Simulation summary

crystal  symmetry  case  theory  remark  result  measured
cubic BaTiO3  -  +1.5% shear deformation between [110] and [001]  GW (G0W0@PBE)  -  computed energy band gap 3.0 eV  unstrained BaTiO3 (Pm-3m): band gap 3.41 eV (thermal gap from high-temperature equilibrium conductivity (above 600 C), conductivity minimum vs PO2)
PbTiCl3I3  -  freestanding sheet, biaxial strain ε∥ = +0.8%  HSEsol  -  computed energy band gap 2.3 eV  -
monoclinic Cu2BiSbS4  P2_1/m  [010] axis strained uniaxially by +1.2%  PBE  -  computed energy band gap 0.6 eV  -
Cd2Sn4S3Se3  P2/m  -  MACE-MPA-0 (machine-learned potential)  without LO-TO splitting  highest-frequency Γ mode without LO–TO splitting 193 1/cm  -
trigonal ordered Ge1.5Si1.5N4  P31c  +3% (0001) biaxial strain  r2SCAN  -  conduction-band effective mass 0.34 m0  -
rhombohedral GePbCSn  R3m  -  PET-OMAD-S (machine-learned potential)  without LO-TO splitting  highest-frequency Γ mode without LO–TO splitting 561 1/cm  -
trigonal NiAl2  P-3m1  -  PBEsol  -  calculated density 4.628 g cm⁻³; nearest-neighbor distance averaged over all atoms 2.452 angstrom; cell length a 2.776 angstrom; lattice constant c 6.055 angstrom; mean Ni-site bond distance (CN = 6) 2.452 angstrom  -
BiFeTe3  Pm-3m  -  LDA  doubtful  atomic volume 25 Å³ per atom  -